Calculated properties

Compound; Symmetry; System; Method; Remark; Result
brannerite-type thorium titanate; -; (010)-oriented surface, 7.6 Å slab; DFT-PBEsol; -; EA 3.33 eV
ScBiSSeTe; -; sheet; DFT-PBEsol; doubtful; EA 4.99 eV
AlBP2; C2/m; -; DFT-PBE; -; volume per atom 15.9 Å³/atom
In2Al3P5; Imm2; -; DFT-PBEsol; -; formation energy from the elements -0.42 eV/atom
Li3LaPSb; P3m1; -; DFT-HSE06; -; calculated minimum direct band gap 1.542 eV
TiMo3N4; P-6m2; at a (0001) biaxial strain of +1.5%; DFT-PBE; -; average DOS within approximately ±0.4 eV of the Fermi level 0.482 states/eV per atom
Zr4Nb2C3N3; Pm; -; DFT-PBE; doubtful: it includes the strain energy of another functional's geometry; formation energy from the elements -1.25 eV/atom
HgZnSeTe; P3m1; (11-20)-oriented surface, 6.5 Å slab; DFT-r2SCAN; -; EA 4.08 eV